According to RPBE, a single Ir adatom on fcc Co(100) (remark: the same calculation in r2SCAN+rVV10 missed its lab check on barriers) has a minimum activation energy for surface diffusion by hopping of 1.004 eV.